Task: estimate the r²SCAN result for monoclinic Cu2HfK2Se4 (C2/m, monoclinic).
Answer: nearest neighbours (Cu–Se) 2.44 Å, nearest neighbours (Hf–Se) 2.70 Å and nearest neighbours (K–Se) 3.25 Å

Q: What does r²SCAN give for hexagonal CoIn3La8 (P63mc, hexagonal)?
A: The nearest neighbours (La–Co) is 2.84 Å and the nearest neighbours (La–In) is 3.27 Å.

Q: What does r²SCAN give for CsV2TeO8 (P-3)?
A: The nearest neighbours (V–O) is 1.61 Å, the nearest neighbours (Te–O) is 1.99 Å and the nearest neighbours (Cs–O) is 3.22 Å.

Q: What does r²SCAN give for rhombohedral Ag3Cr8Se16Zn (R3m, rhombohedral)?
A: The nearest neighbours (Zn–Se) is 2.46 Å, the nearest neighbours (Cr–Se) is 2.51 Å and the nearest neighbours (Ag–Se) is 2.54 Å.

Q: What does r²SCAN give for Mn4CoRu (Cmmm)?
A: The nearest neighbours (Mn–Co) is 2.56 Å and the nearest neighbours (Mn–Ru) is 2.58 Å.

Q: What does r2SCAN+U+rVV10 give for monoclinic BiCl6CuRb (C2, monoclinic)?
A: The nearest neighbours (Cu–Cl) is 2.29 Å, the nearest neighbours (Bi–Cl) is 2.62 Å and the nearest neighbours (Rb–Cl) is 3.22 Å.

Q: What does r²SCAN give for Hf3Ru4Ga (R-3m)?
A: The nearest neighbours (Hf–Ru) is 2.66 Å and the nearest neighbours (Ru–Ga) is 2.72 Å.

Q: What does r²SCAN give for orthorhombic CuErPbSe3 (Pnma, orthorhombic)?
A: The nearest neighbours (Cu–Se) is 2.42 Å, the nearest neighbours (Er–Se) is 2.81 Å and the nearest neighbours (Pb–Se) is 3.14 Å.